Simulation summary

## Ga3 Pt1 Zr4 (Pmm2), neutral point defect Ga_Pt, 32-atom cell, μ_i = μ_i(pure element)
DFT (PBEsol) results
E_form: 0.73 eV